{"compound": "ZnO", "system": "(10-10) facet, 11.4 Å thin film", "method": "HSE06@PBE", "calculated VBM–CBM gap [eV]": 2.50, "experimental value": "bulk ZnO (P63mc): band gap 3.37 eV (300 K)"}